Simulation summary

According to r2SCAN+rVV10, the Al_Ni defect in ilmenite-type nickel(II) titanate (substituted fraction x = 1/8) has a ΔE_sub of -3.65 eV. At the DFT (PBEsol) level, Ru substituting for Fe in FeNiAs4 [R-3m] (1 in 4) shows a ΔE_sub of -0.08 eV. At the DFT (PBEsol) level, the Ag_Mg defect in MgIn₂S₄ (magnesium indium sulfide) [I4₁/amd] (substituted fraction x = 1/4) shows a ΔE_sub of 3.27 eV. At the AM05 level, the As_S defect (4-fold site) in AgTaS₃ [Cmcm] (substituted fraction x = 1/18) (remark: doubtful: it includes the strain energy of another functional's geometry) shows a ΔE_sub of 1.67 eV. According to PET-MAD-S 1.6 (machine-learned potential), the S_N defect in In₂NSb [P4̄m2] (substituted fraction x = 1/8) has a ΔE_sub of -2.12 eV. At the PET-OMat-S (machine-learned potential) level, W substituting for Ti in HfTiN2 [Pmmn] (1 in 8) shows a ΔE_sub of 3.42 eV. According to DFT-LDA, the Fe_Ir defect in PdCoIr₂Si₈ [Cmmm] (substituted fraction x = 1/4) has a ΔE_sub of 0.37 eV. At the MS2 level, the As_Te defect (next to 3 Mo) in ordered W₀.₅Mo₀.₅Te₂ [P6̄m2] (substituted fraction x = 1/16) (remark: doubtful: it includes the strain energy of another functional's geometry) shows a ΔE_sub of 0.87 eV.